Computed values

HSE06 + Boltzmann transport with a constant mean free path gives Be<sub>2</sub>Zr (P6/mmm) (cell and coordinates from the r²SCAN meta-GGA) (remark: the same calculation in r2SCAN missed its lab check; the lattice has imaginary phonons at 295 K in one or more functionals) an apparent carrier density from the size of the mean Hall coefficient at 295 K of 4.16 ×10²² cm⁻³ and a Hall mobility at 295 K per nm of mean free path of 1.53 cm²/(V s). PBEsol + Boltzmann transport with a constant mean free path predicts that Ge<sub>4</sub>La<sub>3</sub>Pd<sub>4</sub> (Immm) (r2SCAN-relaxed structure, a < b < c) (remark: the same calculation in r2SCAN missed its lab check; so anisotropic that a polycrystal's value can lie far from the mean) has an apparent carrier density from the size of the mean Hall coefficient at 295 K of 3.71 ×10²² cm⁻³ and a Hall mobility at 295 K per nm of mean free path of 0.996 cm²/(V s).